atomic H adsorbed on Si-terminated tetragonal WSi₂(112) precovered with 9.6 CO per nm², 1.24 nm² cell by rev-vdW-DF2 (remark: the surface itself rearranges; the layer rearranges into a lower form than its reference; the search may have missed a lower arrangement of the layer; may include a further rebuilding of the surface; the layer is metastable) -> shortest H-Si distance (adsorbate H, surface Si) 1.49 angstrom